DFT results

* V3CaO5 in P21/m: r²SCAN+U (remark: without LO-TO splitting) highest-frequency Γ mode without LO–TO splitting 640 1/cm
* In3AsSe3 in Pmn21: r²SCAN+rVV10 (remark: without LO-TO splitting) highest-frequency Γ mode without LO–TO splitting 247 1/cm
* Y3CuSiSe7 in P63: r2SCAN (remark: without LO-TO splitting) highest-frequency Γ mode without LO–TO splitting 446 1/cm
* AlMgLa3SrO8 in Amm2: r2SCAN (remark: without LO-TO splitting) highest-frequency Γ mode without LO–TO splitting 738 1/cm